Crystal  Symmetry  System  Theory  Remark  Ballistic conductance [G₀]  Area-normalized ballistic conductance [×10¹⁵ S/m²]  Ballistic conductance per area normalized to the bulk value  σ/σ_bulk (same constant τ)  Percentage of ballistic conductance carried by majority-spin electrons [%]
Os₂Al₃  I4/mmm, No. 139  unsupported Ø 0.47 nm nanowire with [100] axial orientation, made, 4 atoms per unit cell, composition Al₂Os₂, T = 300 K, transport along the wire axis  r2SCAN meta-GGA  not checked against measurements; the relaxation wasn't fully converged; magnetic here, unlike the bulk, perhaps spuriously  3.30  1.45  2.72  3.24  39